Computed values

[PET-OMat-S (machine-learned potential)] Ga5AlP2As4 in Cm: average volume per atom = 22.7 Å3/atom
[hybrid DFT (HSE06)] SnAt2, 2D sheet: ionization potential (IP) = 5.99 eV
[MS-B86bl] MgAu8Ga2 in P-1, neutral Ga-on-Au antisite (site 4 of 4), 33-atom simulation cell: near-Fermi-level density of states (DOS, window half-width ≈ 0.4 eV) = 0.269 states/eV per atom
[DFT (r2SCAN)] Sc5SiSe4 in I4/m: elastic modulus C33 = 206.6 GPa, elastic modulus C44 = 40.66 GPa, ν (Hill average) = 0.240, longitudinal sound speed in the polycrystalline material = 5.762 km/s, polycrystalline transverse sound velocity = 3.369 km/s, Debye temperature from elastic constants = 406.6 K
[DFT (r2SCAN)] Cs2CrF6, (110) slab, ca. 13 Å thick, outermost fluorine exchanged for chlorine (remark: doubtful: the smearing may have much effect on the result): net magnetization = 0.23 Bohr magnetons per atom
[DFT (r2SCAN)] Y3RhSi3 in P-1, Ag substituting for Rh, 1 in 4: near-Fermi-level density of states (DOS, window half-width ≈ 0.4 eV) = 0.533 states/eV per atom
[LAK] K2CuCoH6 in P-3m1: calculated direct band gap = 1.650 eV
[DFT (PBEsol)] AgNb3O8 in Cm, S substituting for O (site 7 of 8), 1 in 24: lattice constant a = 13.21 Å, lattice parameter b = 3.848 Å, c-axis lattice parameter = 7.270 Å, mean dopant-site bond length (CN = 3) = 2.446 Å, change in average atomic volume = 3.223 %
[DFT-LDA] Na2MoCl5F in Cm: near-Fermi-level density of states (DOS, window half-width ≈ 0.4 eV) = 0.407 states/eV per atom, spin polarization near the Fermi level = 96.73 %, largest single-site spin moment (m_max) = 1.561 Bohr magnetons
[r2SCAN+D3(BJ)] ordered Hf0.6Ti0.4Se1.6Te0.4 in Cm, 2D sheet, number of layers: 2: cleavage energy Ecl = 0.36 J/m^2
[DFT (r2SCAN)] (11-20) RuRh2Co surface in R-3m, film 6.6 angstroms in thickness (remark: doubtful): E_surf = 2.54 J/m^2
[DFT (PBEsol)] Ga4Al2N5P in Cm, neutral N-site vacancy (site 4 of 5), 36-atom cell, μi = μi(pure element): E_f = 3.85 eV